1. Ru(0001) (clean), band of the bend of CH bonded to two C and O (2 modes per cell) at the reacting site after the step AlMe2(OiPr) → AlMe(OiPr)* + Me*, simulation cell of 1.0 nm²: r2SCAN+rVV10 (remark: such values missed their lab check in r2SCAN+rVV10; the product may have lower forms) harmonic wavenumber of the band's lowest mode 1338 cm-1, harmonic wavenumber of the band's highest mode 1345 cm-1
2. Ge(111), with one H on each top Ge atom, band of the bend of GeH bonded to three Ge (10 modes per cell) at the reacting site before the step Ge-H* + MoO2Cl2 → Ge-MoO2Cl* + HCl, 1.2 nm² cell: r2SCAN+rVV10 harmonic wavenumber of the band's lowest mode 563 cm-1, harmonic wavenumber of the band's highest mode 577 cm-1
3. β-Si3N4(0001) with 6.0 NH2 and 6.0 NH per nm², band of the Si-N stretch of NH2 bonded to Si (2 modes per cell) at the reacting site before the step N-H* + SiMe2(NMe2)2 → N-SiMe2(NMe2)* + HNMe2, 1.5 nm² cell: r2SCAN+rVV10 (remark: such values missed their lab check in r2SCAN+rVV10) harmonic wavenumber of the band's lowest mode 834 cm-1, harmonic wavenumber of the band's highest mode 842 cm-1, harmonic wavenumber (as seen by a field normal to the surface) 842 cm-1, harmonic wavenumber (as seen by a field parallel to the surface) 835 cm-1
4. hydroxylated m-HfO$_2$(001) surface at a bridging OH coverage of 7.6 nm⁻², band of the bend of OH bonded to two Hf (the 3rd highest in wavenumber of 4 such; 2 modes per cell) at the reacting site before the step O-H* + (O)2HfCl2* → (O)3HfCl* + HCl (earlier: HfCl4 binds at O-H and loses Cl as HCl, then the grafted group loses Cl as HCl to another O-H; one surface proton had also moved), simulation cell of 1.1 nm²: r2SCAN+rVV10 (remark: such values missed their lab check in r2SCAN+rVV10) harmonic wavenumber of the band's lowest mode 710 cm-1, harmonic wavenumber of the band's highest mode 733 cm-1
5. hydrogen-terminated silicon (100)-(2×1) with one hydrogen atom at each end of every dimer, band of the skeletal bend at C bonded to two C and O (mixed with the skeletal bend at Ir bonded to four O and Si; the 4th highest in wavenumber of 4 such; 2 modes per cell) at the reacting site after the step Si-H* + Ir(acac)3 → Si-Ir(acac)2* + Hacac, simulation cell of 1.2 nm²: r2SCAN+rVV10 (remark: the product may have lower forms) harmonic wavenumber of the band's lowest mode 424 cm-1, harmonic wavenumber of the band's highest mode 454 cm-1
6. OH-terminated α-cristobalite SiO$_2$(101) with 4.9 single Si-OH groups per nm², band of the umbrella of CH3 bonded to Si (3 modes per cell) at the reacting site after the step O-H* + SiMe3(NMe2) → O-SiMe3* + HNMe2, simulation cell of 1.6 nm²: r2SCAN+rVV10 (remark: such values missed their lab check in r2SCAN+rVV10; the product may have lower forms) harmonic wavenumber of the band's lowest mode 1258 cm-1, harmonic wavenumber of the band's highest mode 1279 cm-1, harmonic wavenumber (as seen by a field normal to the surface) 1277 cm-1, harmonic wavenumber (as seen by a field parallel to the surface) 1266 cm-1
7. amorphous InGaZnO$_4$ surface model (OH coverage = 6.9 nm⁻²), band of the C-C stretch of CH3 bonded to C (mixed with the wag of SiH2 bonded to N and O; the lower in wavenumber of 2 such; 2 modes per cell) at the reacting site before the step O-H* + O-SiH2(NEt2)* → (O)2SiH2* + HNEt2 (earlier: SiH2(NEt2)2 binds at O-H and loses NEt2 as HNEt2), simulation cell of 1.2 nm²: r2SCAN+rVV10 (remark: such values missed their lab check in r2SCAN+rVV10; one small patch, and a learned potential made the glass) harmonic wavenumber of the band's lowest mode 929 cm-1, harmonic wavenumber of the band's highest mode 939 cm-1, harmonic wavenumber (as seen by a field normal to the surface) 933 cm-1, harmonic wavenumber (as seen by a field parallel to the surface) 938 cm-1
8. bare Cu(111), band of the C-H stretch of CH bonded to two C and Cu (4 modes per cell) at the reacting site after the step RuCp2 → Ru(C5H5)* + C5H5*, 0.9 nm² cell: r2SCAN+rVV10 (remark: such values missed their lab check in r2SCAN+rVV10; the product may have lower forms) harmonic wavenumber of the band's lowest mode 3162 cm-1, harmonic wavenumber of the band's highest mode 3187 cm-1
9. Si$_{0.5}$Ge$_{0.5}$(100) bearing OH at the Si end and H at the Ge end of each dimer, zigzagging along the dimer row, band of the rock of CH3 bonded to N (the 3rd highest in wavenumber of 3 such; 6 modes per cell) at the reacting site after the step O-H* + Hf(NMe2)4 → O-Hf(NMe2)3* + HNMe2, simulation cell of 1.2 nm²: r2SCAN+rVV10 (remark: one random arrangement of the alloy; the product may have lower forms) harmonic wavenumber of the band's lowest mode 1075 cm-1, harmonic wavenumber of the band's highest mode 1098 cm-1
10. Mo(110) (clean), band of the antisymmetric C-H stretch of CH3 bonded to Mo and Si (2 modes per cell) at the reacting site after the step SiHMe3 → SiMe3* + H*, simulation cell of 1.1 nm²: r2SCAN+rVV10 (remark: such values missed their lab check in r2SCAN+rVV10; the product may have lower forms) harmonic wavenumber of the band's lowest mode 3095 cm-1, harmonic wavenumber of the band's highest mode 3099 cm-1
11. bare Ir(111), band of the C-H stretch of CH3 bonded to N (the lower in wavenumber of 2 such; 3 modes per cell) at the reacting site after the step Hf(NMe2)4 → Hf(NMe2)3* + NMe2*, 1.0 nm² cell: r2SCAN+rVV10 (remark: such values missed their lab check in r2SCAN+rVV10; the product may have lower forms) harmonic wavenumber of the band's lowest mode 2867 cm-1, harmonic wavenumber of the band's highest mode 2889 cm-1
12. Al(111) (clean), band of the wag of CH2 bonded to C and Ru (2 modes per cell) at the reacting site after the step Ru(dmbd)(CO)3 → Ru(dmbd)(CO)2* + CO* (dmbd = 2,3-dimethylbutadiene), simulation cell of 1.1 nm²: r2SCAN+rVV10 (remark: such values missed their lab check in r2SCAN+rVV10; the product may have lower forms) harmonic wavenumber of the band's lowest mode 931 cm-1, harmonic wavenumber of the band's highest mode 966 cm-1
13. Ag(111) (clean), band of the rock of CH3 bonded to N (the 2nd highest in wavenumber of 3 such; 2 modes per cell) at the reacting site after the step SiMe3(NMe2) → SiMe3* + NMe2*, simulation cell of 1.2 nm²: r2SCAN+rVV10 (remark: such values missed their lab check in r2SCAN+rVV10; the product may have lower forms) harmonic wavenumber of the band's lowest mode 1086 cm-1, harmonic wavenumber of the band's highest mode 1117 cm-1
14. H-covered Al0.25Ga0.75N(0001), band of the Ga-H stretch of GaH bonded to three N (2 modes per cell) at the reacting site before the step H* + H* → H2(g) (at two neighbouring top atoms (Ga-H and Ga-H); with H on three top atoms in four), simulation cell of 1.0 nm²: r2SCAN+rVV10 harmonic wavenumber of the band's lowest mode 2003 cm-1, harmonic wavenumber of the band's highest mode 2011 cm-1
15. W(110) (clean), band of the C-H stretch of CH3 bonded to N (the lower in wavenumber of 2 such; 2 modes per cell) at the reacting site after the step SiMe3(NMe2) → SiMe3* + NMe2*, simulation cell of 1.1 nm²: r2SCAN+rVV10 (remark: such values missed their lab check in r2SCAN+rVV10; the product may have lower forms) harmonic wavenumber of the band's lowest mode 2863 cm-1, harmonic wavenumber of the band's highest mode 2884 cm-1
16. hydroxyl-terminated α-Al$_2$O$_3$(0001) (15.3 μ-OH/nm²), band of the Al-O stretch of OH bonded to two Al (2 modes per cell) at the reacting site after the step O-H* + Si(nPr)Cl3 → O-Si(nPr)Cl2* + HCl, simulation cell of 1.4 nm²: r2SCAN+rVV10 (remark: such values missed their lab check in r2SCAN+rVV10; the product may have lower forms; less sure, as it couples to atoms that were held) harmonic wavenumber of the band's lowest mode 683 cm-1, harmonic wavenumber of the band's highest mode 693 cm-1